crystal	symmetry	system	measured	theory	shear modulus [GPa]	Young's modulus [GPa]
NaCl-type thallium monobromide	-	-	TlBr (Pm-3m): shear modulus = 8.7 GPa, Young's modulus = 23 GPa	r2SCAN+rVV10	7	18
Zr2VRe3	P63/mmc	-	-	r2SCAN meta-GGA	72	197
Ba2Cu2ThSe5	C2/m	-	-	r2SCAN+rVV10	27	70
HfRu3B	Pm-3m	-	-	r2SCAN meta-GGA	156.9	392
RuCuAl2	Fm-3m	-	-	r2SCAN meta-GGA	60	163
monoclinic strontium metavanadate	C2/m, monoclinic	treated as non-magnetic	-	r2SCAN meta-GGA	31	71
Ti3B4	Immm	-	-	GGA-PBE	215	489
trigonal LaInGaH	P3m1, trigonal	-	-	r2SCAN meta-GGA	48	116